MACE-MPA-0 (machine-learned potential) gives Pb4CdS3Se2 (I4mm) (+2.25% biaxial strain in the (110) plane) a cell volume per atom of 28.3 Å^3/atom.